## intermetallic PdPb2Bi2 [No. 129]
anisotropic Eliashberg theory in PBEsol, with spin-orbit coupling results
anisotropic Eliashberg Tc with SOC: 5.5 K

## intermetallic KBi3 [No. 221]
anisotropic Eliashberg theory in PBEsol, with spin-orbit coupling results
anisotropic Eliashberg Tc with SOC: 9.0 K

## Nb6InSb (niobium indium antimonide) [No. 200]
anisotropic Eliashberg theory in PBEsol, with spin-orbit coupling results
anisotropic Eliashberg Tc with SOC: 16.4 K

## intermetallic Hf2Nb9Tc [No. 25]
anisotropic Eliashberg theory in PBEsol, with spin-orbit coupling results
anisotropic Eliashberg Tc with SOC: 12.8 K